{"formula": "ruthenium (Ru)", "sg": "P6_3/mmc, no. 194", "case": "In solute–vacancy exchange jump into a neighboring Ru site, d = 2.7 Å, Δ(x, y, z) = (1, 1, 0) in fractional coordinates", "xc": "RPBE + a wind-force scattering model", "remark": "the same calculation in r2SCAN missed its lab check; its sign is often wrong in transition metals", "wind effective charge–resistivity product K for current along the hop direction (negative if the atom is pushed with the electrons) [micro-ohm cm]": 58}